We ran r²SCAN on Y4AlN3 (0001) (space group #194) (Y termination above N) and found that its work function Φ is 4.29 eV.

When N on O's site in Sr4SbAsO (space group I4mm) (in the growth that favours it most) is calculated with r2SCAN+rVV10 with HSE06 band edges (remark: further charges may be stable), the formation energy (charge 0, Fermi level at VBM) is 0.86 eV and the formation energy (charge -1, Fermi level at VBM) is 1.16 eV.